Calculated properties

At the r²SCAN ΔSCF on r²SCAN+rVV10 geometries level, a surface Al atom (bonded to 4 O; 2.4 Å below the adsorbate-free surface's top heavy atom) beside reacted ZnEt2 (split into C2H5Zn (on O) and C2H5 (on Al)) on bare amorphous Al2O3 (coverage 0.90 per nm²) (remark: its lab check passed, but had no case like this; one small patch, and a learned potential made the glass; other products may be lower) shows a core-level Al 2p3/2 binding-energy shift (relative to the substrate's own line) of 0.36 eV, an initial-state part of the Al 2p3/2 shift (relative to the substrate's own line) of 0.33 eV and a final-state (screening) part of the Al 2p3/2 shift (relative to the substrate's own line) of 0.03 eV.